DFT results

At the PBEsol level, ZnCd2WN4 (space group Pc) ((001) in-plane biaxial strain of +1.5%) shows an electron effective mass m* of 0.73 m0. At the PET-OMat-S (machine-learned potential) level, CaPdCoSb2 (space group P-4m2) shows a highest Gamma-point phonon wavenumber of the calculated cell of 205.6 cm^-1. At the PBEsol level, La3Pb7 (space group Cmmm) shows a ΔHf of -0.54 eV per atom. At the PBE level, an ultrathin sheet of TaS2 (in the unit cell of TaSe2) shows a work function φ of 5.09 eV. According to PBE, Co2NiSi6 (space group Immm) (at 15 GPa) has a volume of 12.0 Å^3/atom. According to PBE, Ba2TiRuO6 (space group C2/m) has a density of states within about 0.2 eV of the Fermi energy of 0.284 states/eV per atom, a near-EF spin polarization of -35.42 % and a largest local magnetic moment (spin contribution) of 1.314 Bohr magnetons. According to r2SCAN, TaNbP2O10 (space group Pm) (remark: doubtful) has an electron effective mass m* of 1.67 m0. At the PBE level, LaSc2S4Br (space group P4/mmm) shows a theoretical band-gap energy of 0.76 eV. At the r2SCAN level, Cu2NiF5 (space group C2/c) shows a largest local magnetic moment (spin contribution) of 1.750 Bohr magnetons. At the r2SCAN+D3(BJ) level, LiInS2 (space group P3m1) shows a lowest zone-centre optic mode frequency (negative when imaginary) of 58.63 cm^-1. At the PBEsol level, Zr3N2 (space group R-3c) ((10-10) in-plane biaxial strain of -1.5%) shows a volume of 13.8 Å^3/atom. According to PBE, PbTa3C2Ge2 (space group Cmm2) has a volume of 20.3 Å^3/atom.